Q: What does DFT (r2SCAN) give for a Ga atom (bonded to 4 O; 3.45 Å from the defect) at interstitial H (charge -1; as H on metal; nearest metals Ga at 1.6 Å, In at 2.9 Å, Zn at 2.9 Å, In at 3.1 Å and Zn at 3.1 Å) in a-InGaZnO$_{4}$ at a low density of 4.75 g/cm³ (remark: such values missed their lab check; a learned potential made the glass; the structure isn't a minimum in HSE06; usually not the lowest form at this charge; includes a lasting rearrangement of the glass)?
A: The ⁷¹Ga quadrupole coupling constant (C_Q) is -23.0 MHz and the asymmetry parameter of the nuclear quadrupole interaction is 0.29.